{"compound": "NaInW2O8", "space_group": "P2/c", "system": "(110) surface, ending in half a plane of O over half a plane of O, WO, In, half a plane of O and 2 O", "method": "r2SCAN", "surface energy γ [J/m2]": 0.6}
{"compound": "Ca7LiGe3H3", "space_group": "No. 62", "system": "native hydrogen interstitial", "method": "HSE06", "(+1/-1) transition level above the valence band [eV]": 0.54, "(+1/-1) transition level below the conduction band [eV]": 0.70}
{"compound": "(112)-oriented BiSrS2F surface", "space_group": "No. 129", "system": "S (out of SrS) termination above Bi, a half-occupied layer of F, S, Sr (out of SrS) and SrS, from the bulk band edges", "method": "r2SCAN+rVV10", "electron affinity [eV]": 4.3}
{"compound": "Ta2CrF12", "space_group": "No. 2", "method": "r2SCAN+U+rVV10", "calculated band gap energy E_g of the free-standing monolayer [eV]": 1.99, "calculated minimum spin-conserving direct band gap of the monolayer [eV]": 2.00, "calculated monolayer band gap with spin-orbit coupling [eV]": 1.96}
{"compound": "CdAl4O7", "space_group": "C2/c", "system": "(100) surface, ending in half a plane of CdO over AlO2, from the bulk band edges", "method": "HSE06", "electron affinity [eV]": 2.7}
{"compound": "Hg4TeS3", "space_group": "Pmn21", "system": "(010) surface, ending in Hg2S2 over Hg", "method": "r2SCAN+rVV10", "direction-averaged surface stress (tensile positive) [N/m]": -0.1}
{"compound": "(101)-oriented MgBaGe surface", "space_group": "No. 129", "system": "Ba termination above Mg", "method": "r2SCAN", "surface energy γ [J/m2]": 0.8}
{"compound": "GaFe5", "space_group": "No. 65", "system": "neutral iron vacancy, site 2a at 0 0 0, Fe-rich", "method": "r2SCAN", "energy of formation [eV]": 1.0}
{"compound": "silicon-I", "system": "zinc–vacancy pair (Zn_{Si}–V_{Si})", "method": "HSE06", "remark": "the host may rearrange around v_Si(-2)", "binding energy of the complex (Fermi level at the conduction band minimum, energy cost of separating the pair) [eV]": 1.10}
{"compound": "Cs2Te3", "space_group": "No. 36", "system": "oxygen at the tellurium position, site 8b at 0.25 0.33 0.85, in the growth that favours it most", "method": "r2SCAN+rVV10 with HSE06 band edges", "remark": "further charges may be stable", "formation energy at the VBM for charge state 0 [eV]": 1.14, "formation energy at the VBM for charge state -1 [eV]": 2.59, "formation energy at the VBM for charge state -2 [eV]": 3.55}
{"compound": "MgZnO2", "space_group": "R-3m", "system": "(11-20) surface, ending in MgZnO2 over MgZnO2, from the bulk band edges", "method": "r2SCAN", "electron affinity [eV]": 2.2}
{"compound": "Ti3Sr2O8", "space_group": "No. 12", "system": "fluorine at the oxygen position, site 8j at 0.1 0.22 0.89, in the growth that favours it most", "method": "r2SCAN with HSE06 band edges", "remark": "further charges may be stable", "formation energy (E_F = E_g/2) [eV]": -1.34}